DFT results

[PBEsol+SOC] Np2NSb (R-3m): D(E) averaged from about 0.4 eV below to about 0.4 eV above EF = 2.149 states/eV per atom, maximum spin magnetic moment on a single atom = 2.905 Bohr magnetons, maximum absolute site-resolved orbital moment m_orb = 2.444 Bohr magnetons
[BEEF-vdW] In3Se4 (R-3m): D(E) averaged from about 0.4 eV below to about 0.4 eV above EF = 0.208 states/eV per atom
[DFT (LDA)] CuSbAs2 (I-42d), Sn-for-Sb substitution (Sn_Sb), substitution level 1/8: D(E) averaged from about 0.4 eV below to about 0.4 eV above EF = 0.205 states/eV per atom
[DFT (r2SCAN)] ZrTi2Fe3 (P4/mmm), neutral Ti vacancy defect (v_Ti), 54-atom supercell (remark: doubtful): D(E) averaged from about 0.4 eV below to about 0.4 eV above EF = 0.337 states/eV per atom
[HISS] 1T-NbSe2 (P-3m1), Ni-for-Nb substitution (Ni_Nb), 25% Ni doping: D(E) averaged from about 0.4 eV below to about 0.4 eV above EF = 0.426 states/eV per atom
[BEEF-vdW] Zr2Si (I4/mcm), Pd substituting for Si, 1 in 8: D(E) averaged from about 0.4 eV below to about 0.4 eV above EF = 0.743 states/eV per atom
[DFT (LDA)] Sn6GeSi5 (Pm), Sb-for-Sn substitution (Sb_Sn) (site 3 of 6), substitution level 1/12: D(E) averaged from about 0.4 eV below to about 0.4 eV above EF = 0.204 states/eV per atom
[DFT (LDA)] Ir2Rh (I41/amd): D(E) averaged from about 0.4 eV below to about 0.4 eV above EF = 1.079 states/eV per atom
[DFT (LDA)] Sc4IrNi2Zn (R-3m), neutral Zn vacancy defect (v_Zn), 32-atom supercell: D(E) averaged from about 0.4 eV below to about 0.4 eV above EF = 0.688 states/eV per atom
[SOGGA] Mg2HfFeRh4 (P4/mmm): D(E) averaged from about 0.4 eV below to about 0.4 eV above EF = 0.364 states/eV per atom, electron spin polarization in an energy window around EF = -3.47 %, maximum spin magnetic moment on a single atom = 3.214 Bohr magnetons
[AM05] TiFe4Zn (F-43m) (remark: doubtful): D(E) averaged from about 0.4 eV below to about 0.4 eV above EF = 0.882 states/eV per atom, electron spin polarization in an energy window around EF = -8.53 %, maximum spin magnetic moment on a single atom = 1.736 Bohr magnetons
[DFT (r2SCAN)] Mn2FePt2Ni7 (Cmmm), neutral Pt vacancy defect (v_Pt), 24-atom supercell: D(E) averaged from about 0.4 eV below to about 0.4 eV above EF = 0.620 states/eV per atom, electron spin polarization in an energy window around EF = -43.23 %, total spin moment ms of the cell = 31.75 Bohr magnetons, maximum spin magnetic moment on a single atom = 3.833 Bohr magnetons
[rVV10] ε-TaN (P-62m), Pd-for-Ta substitution (Pd_Ta) (3-fold site), substitution level 1/18: D(E) averaged from about 0.4 eV below to about 0.4 eV above EF = 0.216 states/eV per atom
[OFR2] Ta5Ti3C8 (C222), neutral Ti vacancy defect (v_Ti) (site 2 of 2), 32-atom supercell: D(E) averaged from about 0.4 eV below to about 0.4 eV above EF = 0.255 states/eV per atom
[optPBE-vdW] D022 TaAl3: D(E) averaged from about 0.4 eV below to about 0.4 eV above EF = 0.197 states/eV per atom
[hybrid DFT (HSE06)] Sc4AgZnGa2 (R-3m), neutral Sc vacancy defect (v_Sc) (8-fold site), 32-atom supercell: D(E) averaged from about 0.4 eV below to about 0.4 eV above EF = 0.494 states/eV per atom